Calculated properties

crystal & symmetry & case & method & remark & result \\
\hline
HfSnS$_2$Te$_2$ & P3m1, #156 & +1% uniaxial strain along [11-20] & r2SCAN+D3(BJ) & - & mean transverse strain -0.279 % \\
VMo$_2$ & I4/mmm, #139 & - & MS2 & - & density of states within about 0.2 eV of the Fermi level 0.515 states/eV per atom; mean Fermi velocity 6.828 10⁵ m/s \\
Cd2Zn4Se3Te3 & P3m1 & - & r²SCAN & - & hole mass (harmonic mean over directions) 0.309 m_e \\
SiSn & P-6m2, #187 & - & r²SCAN & without LO-TO splitting & top optical phonon 442 cm-1 \\